| Crystal | Space group | Functional | Result |
|---|---|---|---|
| Mg5RhIn2 | #38 | SevenNet-0 (machine-learned potential) | highest zone-center phonon frequency of the computed cell 259.0 cm-1; ΔH_mix relative to Rh3In (P63/mmc) and Mg3In (P63/mmc) -80.37 meV per atom |
| BaSr2Mg | P4mm | r2SCAN meta-GGA | computed VBM–CBM gap 0.00 eV |